Simulation summary

Within PBE0, cubic Ag3PO4 ((001) biaxial strain, ε = +1.5%) is found to have a calculated VBM–CBM gap of 2.5 eV.
CuSnF6 in I4/m was studied in GGA-PBEsol, where its formation enthalpy equals -2.1 eV/atom.
Within GGA-PBEsol, BeCd4Te5 in I-4 (remark: doubtful) is found to have an average high-frequency dielectric constant of 8.719 and a mean long-wavelength refractive index of 2.953.
Co2P in Fm-3m was studied in LDA, where its formation enthalpy equals -0.6 eV/atom. When Co2P (Pnma) is measured, the formation enthalpy is -196 kJ/mol (298 K).